## Ca2TlKF8 (space group Pmmm)
r2SCAN results
field gradient Vzz (Ca): -1.85 ×10²¹ V/m²
field gradient's asymmetry (Ca): 0.68
quadrupole coupling size (Ca): 1.82 MHz
highest NQR line (Ca): 0.372 MHz

## PtZr4N2 (space group Cmcm)
r2SCAN results
field gradient Vzz (N): 0.39 ×10²¹ V/m²
field gradient's asymmetry (N): 0.36
quadrupole coupling size (N): 0.194 MHz
highest NQR line (N): 0.163 MHz